Simulation summary

Q: What does r2SCAN on r2SCAN+rVV10 geometries give for a surface Zr atom (bonded to 6 O, and to F of the adsorbate; 1.6 Å below the adsorbate-free surface's top heavy atom; one of 3 alike) beside the adsorbed product of the step WF5* → WF4* + F* (earlier: WF6 dissociates at its bond to F) on pristine monoclinic ZrO$_{2}$(-111) (adsorption density 0.75 nm⁻²) (remark: the product may have lower forms)?
A: The ground-state q$_{Bader}$(Zr) is 2.67 e, the Q$_{Bader}$ of Zr (final state, incl. core-hole charge) is 2.74 e and the max–min spread in initial-state Zr 3d5/2 chemical shifts among like atoms is 0.49 eV.